Computed values

silicon-assisted abstraction MoCl5* + Si* → MoCl4* + SiCl* on Mo(110) precovered with 10.7 Si per nm², 1.12 nm² surface supercell / RPBE//rev-vdW-DF2 (remark: an adsorbed state may be short-lived; it may split as it lands; the saddle has no imaginary mode on a rigid slab; the barrier may be too low, as DFT didn't follow the whole path; DFT didn't follow the whole path) / ΔE‡ from the separately adsorbed reactants 0.86 eV
the reaction Ru(cod)* + O* → Ru* + cyclo[CH(O)CH2CH2CHCHCH2CH2CH]* on Ru(0001), cod: 1,5-cyclooctadiene / optB88-vdW//rev-vdW-DF2 (remark: the same calculation in rev-vdW-DF2 missed its lab check; the saddle is only one stage's, and another may be higher; the barrier may be too low, as DFT didn't follow the whole path; DFT didn't follow the whole path) / ΔE‡ from the separately adsorbed reactants 2.56 eV